Calculations on Li2AgFeF6 in R3 with PBEsol, on the structure from r²SCAN+U, of the electrons alone yield a n$_{PBEsol}$ of 1.884 and a Δn (PBEsol) of 0.035.